First-principles data

tetragonal BaFe2As2 (space group I4/mmm), (100) surface, 5.9 Å film
functional: r2SCAN+rVV10
remark: doubtful
near-Fermi-level density of states (DOS, window half-width ≈ 0.2 eV): 1.092 states/eV per atom

CuNiCo (space group P3m1), (11-20) face, film thickness 6.2 Å
functional: PBEsol
near-Fermi-level density of states (DOS, window half-width ≈ 0.2 eV): 1.138 states/eV per atom
spin polarization P close to the Fermi level: -68.59 %
maximum site-projected spin moment: 1.857 Bohr magnetons

PdSi (space group P2_13)
functional: optB88-vdW
near-Fermi-level density of states (DOS, window half-width ≈ 0.2 eV): 0.325 states/eV per atom

PtW (space group Pmma)
functional: r2SCAN
near-Fermi-level density of states (DOS, window half-width ≈ 0.2 eV): 0.590 states/eV per atom
average band velocity magnitude at E_F: 4.313 10⁵ m/s

AgCoNiAl3 (space group P3m1)
functional: PBE
near-Fermi-level density of states (DOS, window half-width ≈ 0.2 eV): 0.457 states/eV per atom

Sn2Co, (101) slab, film thickness ~8 Å
functional: PBEsol
near-Fermi-level density of states (DOS, window half-width ≈ 0.2 eV): 0.693 states/eV per atom

Al6Co (space group C2/m)
functional: PBEsol
near-Fermi-level density of states (DOS, window half-width ≈ 0.2 eV): 0.437 states/eV per atom

SiTe2 (space group P-3m1)
functional: r2SCAN+D3(BJ)
near-Fermi-level density of states (DOS, window half-width ≈ 0.2 eV): 0.404 states/eV per atom
average band velocity magnitude at E_F: 5.451 10⁵ m/s

CaN2, (100) slab, film thickness ~9 Å
functional: PBE
near-Fermi-level density of states (DOS, window half-width ≈ 0.2 eV): 0.596 states/eV per atom

body-centered cubic Sr, (001) face, film thickness 16.3 Å
functional: r2SCAN
remark: doubtful
near-Fermi-level density of states (DOS, window half-width ≈ 0.2 eV): 1.690 states/eV per atom

Al2AgNi (space group C2/m), (010) face, film thickness 8.5 Å
functional: PBE
near-Fermi-level density of states (DOS, window half-width ≈ 0.2 eV): 0.548 states/eV per atom

CrB, (001) film, about 7 Å thick, with W for the outermost Cr
functional: PBEsol
remark: doubtful
near-Fermi-level density of states (DOS, window half-width ≈ 0.2 eV): 0.778 states/eV per atom

Nb2AsP (space group Imm2), (010) surface, 8.5 Å film
functional: SCAN
near-Fermi-level density of states (DOS, window half-width ≈ 0.2 eV): 0.666 states/eV per atom

NiPdSi2, (010) slab, approximately 11 Å thick, indexed in the ordered unit cell, with Sn on the outermost Si sites
functional: PBEsol
near-Fermi-level density of states (DOS, window half-width ≈ 0.2 eV): 0.391 states/eV per atom

anti-NiAs-type NbN
functional: PBEsol
near-Fermi-level density of states (DOS, window half-width ≈ 0.2 eV): 0.210 states/eV per atom
average band velocity magnitude at E_F: 4.545 10⁵ m/s

Ni2Fe2AsP (space group R-3m), (11-20) face, film thickness 3.7 Å
functional: PW91
near-Fermi-level density of states (DOS, window half-width ≈ 0.2 eV): 0.567 states/eV per atom
spin polarization P close to the Fermi level: -33.33 %
maximum site-projected spin moment: 2.322 Bohr magnetons

Pd2LaGe2 (space group I4/mmm)
functional: PBEsol+SOC
near-Fermi-level density of states (DOS, window half-width ≈ 0.2 eV): 0.572 states/eV per atom

CuNi (space group P-6m2), (11-20) face, film thickness 3.7 Å
functional: PBEsol
near-Fermi-level density of states (DOS, window half-width ≈ 0.2 eV): 1.596 states/eV per atom

simple cubic Ge (space group Pm-3m), (111) face, film thickness 7.7 Å
functional: PBEsol
near-Fermi-level density of states (DOS, window half-width ≈ 0.2 eV): 0.495 states/eV per atom

SnAg3 (space group Pmmn), (100) face, film thickness 9.6 Å
functional: revPBE
near-Fermi-level density of states (DOS, window half-width ≈ 0.2 eV): 0.270 states/eV per atom

NiAs-type SnIr
functional: LDA
near-Fermi-level density of states (DOS, window half-width ≈ 0.2 eV): 0.390 states/eV per atom
average band velocity magnitude at E_F: 7.788 10⁵ m/s

VO2, (100) slab, approximately 11 Å thick, with Se on the outermost O sites
functional: PBE
near-Fermi-level density of states (DOS, window half-width ≈ 0.2 eV): 0.443 states/eV per atom
spin polarization P close to the Fermi level: 75.03 %
maximum site-projected spin moment: 0.892 Bohr magnetons

Pt2Si3 (space group P63/mmc), (0001) surface, 18.0 Å film
functional: PW91
near-Fermi-level density of states (DOS, window half-width ≈ 0.2 eV): 0.318 states/eV per atom

InZr2C MAX phase, (11-20) face, film thickness 8.3 Å
functional: LDA
near-Fermi-level density of states (DOS, window half-width ≈ 0.2 eV): 0.807 states/eV per atom

AlMg (space group R-3m)
functional: PBE+D3(BJ)
near-Fermi-level density of states (DOS, window half-width ≈ 0.2 eV): 0.415 states/eV per atom
average band velocity magnitude at E_F: 11.79 10⁵ m/s

B2 AlRu, (110) face, film thickness 8.4 Å
functional: PBEsol
near-Fermi-level density of states (DOS, window half-width ≈ 0.2 eV): 0.866 states/eV per atom

TaScGe4 (space group F222), (110) face, film thickness 4.4 Å
functional: PBEsol
near-Fermi-level density of states (DOS, window half-width ≈ 0.2 eV): 0.618 states/eV per atom

half-Heusler SnInLi
functional: PBE
remark: doubtful
near-Fermi-level density of states (DOS, window half-width ≈ 0.2 eV): 0.058 states/eV per atom

Mo (space group Im-3m), (110) face, film thickness 13.4 Å
functional: r2SCAN+rVV10
near-Fermi-level density of states (DOS, window half-width ≈ 0.2 eV): 0.734 states/eV per atom

AgAl3, (010) film, about 12 Å thick ({110} on the underlying cubic axes), with Ni for the outermost Ag
functional: r2SCAN+rVV10
remark: doubtful
near-Fermi-level density of states (DOS, window half-width ≈ 0.2 eV): 0.420 states/eV per atom

AlPd5I2 (space group I4/mmm), ultrathin sheet, thickness 1 layer
functional: PBE+D3(BJ)
remark: doubtful
near-Fermi-level density of states (DOS, window half-width ≈ 0.2 eV): 0.455 states/eV per atom

MoP (space group P-6m2), (11-20) surface, 8.0 Å film
functional: PW91
near-Fermi-level density of states (DOS, window half-width ≈ 0.2 eV): 0.931 states/eV per atom